Simulation summary

Crystal & Case & Method & Remark & Result \\
\hline
H-passivated Si(100)-2×1 surface made up of H–Si–Si–H dimers & band of the skeletal bend at CH bonded to two C and Hf (mixed with the skeletal bend at Hf bonded to five C, two N and Si; bend of CH bonded to two C and Hf; 2 modes per cell) at the reacting site after the step Si-H* + HfCp(NMe2)3 → Si-Hf(C5H5)(NMe2)2* + HNMe2, 1.2 nm² per periodic cell & rev-vdW-DF2 & not checked against measurements; the product may have lower forms & IR intensity per cell with the field normal to the surface 0.0 km/mol \\
hydroxylated α-cristobalite SiO$_2$(101) (single silanols, 4.9 OH/nm²) & band of the umbrella of CH3 bonded to N (4 modes per cell) at the reacting site after the step O-H* + SiMe2(NMe2)2 → O-SiMe(NMe2)2* + CH4, 1.6 nm² per periodic cell & PBEsol & not checked against measurements; the product may have lower forms; rough, from few k-points & infrared band strength per cell, summed over the two in-plane axes 11 km/mol \\
β-Si3N4(0001) with 6.0 NH2 and 6.0 NH per nm² & band of the bend of NH bonded to two Si (the highest in wavenumber of 4 such; one mode per cell) at the reacting site after the step N-HfCl3* + NH3 → N-HfCl2(NH2)* + HCl (earlier: HfCl4 binds at N-H and loses Cl as HCl), 1.5 nm² cell & r2SCAN+rVV10 & not checked against measurements; the product may have lower forms & IR intensity per cell with the field normal to the surface 0.0 km/mol \\